DFT results

PBEsol on rescaled r2SCAN geometries predicts that a free-standing 0.96 nm diameter [0001] nanowire of MoP [P-6m2] (16 atoms per repeat, as Mo8P8) (remark: functionals differ widely on its moments) has a density of states at the Fermi level of 0.787 states/(eV atom). rev-vdW-DF2 gives CH3CH(CH3)NC(CH3)NC(CH2)CH3* dissociation to CH3C(CH2)NC(CH3)NC(CH3)CH3* + H* on Ni-terminated δ-Ni2Si(100) (cell axes ordered b < a < c) a C-H distance in the transition state (breaking bond) of 1.59 Å, a magnitude of the transition state's imaginary frequency (rigid slab) of 728 cm-1, a net Bader charge on the adsorbate in the transition state of -0.85 e and a zero-point correction to the forward barrier of -0.16 eV.